Formula  Space group  Case  Method  Remark  Result
NaMgSc8N9  R3m  no spin  DFT (r2SCAN)  -  formation energy -1.82 eV/atom
NaInS2  R-3m  (10-14) surface, against: water  band alignment (HSE06, as a correction to r2SCAN)  -  height of the HSE06 conduction band edge above the water reduction level at pH 7 0.80 eV; HSE06 driving force for water oxidation at pH 7 0.77 eV; lesser of the available HER and OER overpotentials in neutral water at the HSE06 level 0.77 eV
Al3SbTe2  P3m1  (10-15) surface  r2SCAN+rVV10  perhaps lowered by a distortion  E_surf 0.58 J m⁻²
HgAl2O4  Fd-3m  -  HSEsol  -  computed Eg 2.97 eV
BiNNd4OSn  No. 31  -  SCAN  -  formation energy -1.61 eV/atom
Cu4Dy4K2S9  No. 12  (001) surface, alternative termination  DFT (r2SCAN)  -  E_surf 0.54 J m⁻²
AlLiS3Zn  No. 4  -  r2SCAN, without spin-orbit coupling, over all directions  -  effective mass of electrons 0.31 m0
Tl2PdSnSe4  I4/mcm  (100) surface  DFT (r2SCAN)  -  E_surf 0.18 J m⁻²